{"compound": "Al4AuErSi2", "space_group": "R-3m", "method": "r2SCAN meta-GGA", "volume [Å³ per atom]": 19.1}
{"compound": "ordered Zr0.875Ti0.125O2", "space_group": "P1", "method": "HSEsol", "volume [Å³ per atom]": 10.9}
{"compound": "ordered Rb2Se0.5S0.5", "space_group": "P4/mmm", "method": "r2SCAN+rVV10", "volume [Å³ per atom]": 40.2}
{"compound": "HgS3Sn", "space_group": "P2_1/m", "method": "r2SCAN meta-GGA", "volume [Å³ per atom]": 24.4}